Crystal & Symmetry & Case & Theory & Remark & Result \\
\hline
Ta2Nb6AsP7 & Pm & neutral Ta-on-Nb antisite (site 2 of 6), 32-atom cell, from the pure elements & OFR2 & doubtful: it includes the strain energy of another functional's geometry & formation energy 0.19 eV \\
silver indium titanium sulfide AgInTiS3 & Cmcm, No. 63 & (010) surface plane, 22.7 Å film & r2SCAN+D3(BJ)-ATM & - & work function 4.39 eV \\
AlGa5N4As2 & Cm, No. 8 & neutral vacancy on the As sublattice (V_{As}) (next to 2 Al and 2 Ga), 36-atom cell, from the pure elements & MACE-MPA-0 (machine-learned potential) & - & formation energy 0.86 eV \\
CoCa2TeO6 & P21/c, No. 14 & neutral vacancy on the O sublattice (V_{O}) (site 3 of 3), 40-atom cell, from the pure elements & HSE06 & - & formation energy 3.41 eV \\
Sc3Zr3FeBi2 & P-62m & - & PET-OMat-S (machine-learned potential) & - & bulk modulus 80 GPa \\
strontium palladium gold arsenide SrPdAuAs2 & P4/nmm, No. 129 & - & r²SCAN & - & volume 20.9 Å³/atom \\
Sn6Ir2CuRh3Ba3 & F222, No. 22 & - & PET-MAD-S 1.6 (machine-learned potential) & - & transverse speed of sound in a polycrystal 1.577 km/s; elastic Debye temperature 182.4 K \\
In5Ga2P7 & R3m & Ru substituting for Ga (site 2 of 2), 1 in 6 & HSE06 & - & computed gap between filled and empty levels 0.000 eV; net spin moment of the cell 1 μB; largest spin moment on one atom 0.549 μB \\
In3AlP2As2 & Cmm2 & - & PBEsol & - & formation energy -0.26 eV/atom \\
magnesium zirconium nitride MgZrN2 & I41/amd, No. 141 & - & r2SCAN+rVV10 & - & formation energy -1.68 eV/atom \\
zirconium niobium tungsten nitride ZrNb2WN4 & P3m1, No. 156 & - & optPBE-vdW & - & density of states within about 0.2 eV of the Fermi level 0.410 states/eV per atom \\
silicon monoselenide (SiSe) & Cmc21, No. 36 & two-dimensional crystal, 2 layers & vdW-DF-cx & - & electron affinity 4.05 eV \\